According to r2SCAN+rVV10, a surface Ru atom (bonded to 9 Ru, and to 2 O of the adsorbate; 0.1 Å above the adsorbate-free surface's top heavy atom) beside the adsorbed product of the step RuO4 → RuO3* + O* on clean (0001) surface of ruthenium (coverage 0.99 per nm²) (remark: the product may have lower forms) has a shortest bond length Ru-Ru of 2.61 Å, a longest bond length Ru-Ru of 2.86 Å, a shortest bond length Ru-O (to the adsorbate) of 2.01 Å and a longest bond length Ru-O (to the adsorbate) of 2.22 Å.